| compound | space group | functional | remark | surface formation energy [J m⁻²] |
|---|---|---|---|---|
| (141) InCs₃SbAs surface | Ima2, No. 46 | r2SCAN+rVV10 | perhaps lowered by a distortion | 0.3 |